DFT results

formula & symmetry & case & method & work function φ [eV] \\
\hline
Hf4TaC5 & R-3m & (0001) surface, ending in half a plane of Hf over C and Ta & r2SCAN & 3.51 \\
SrMg₂Pt (001) surface & Cmcm, No. 63 & Mg-terminated, with SrPt beneath & r2SCAN & 3.24 \\
MnPt & P4/mmm & (001) surface, ending in half a plane of Mn over Pt & r2SCAN & 3.87 \\
Cu₂C₃S₃ (110) surface & P-1, No. 2 & terminated by a half layer of Cu, with S beneath & r2SCAN & 5.33 \\
Ti₂NbBi (100) surface & P4/mmm, No. 123 & NbBi-terminated, with 2 Ti beneath & r2SCAN & 3.93 \\
Y₂Co₃Ni (0001) surface & R-3m, No. 166 & Ni-terminated, with Y beneath & r2SCAN & 3.40 \\
Y3Ga5 & Pnma & (100) surface, ending in Ga over Y & r2SCAN & 3.96 \\
C15 ZrZn2 & Fd-3m & (100) surface, ending in half a plane of Zn over Zr & r2SCAN & 3.79 \\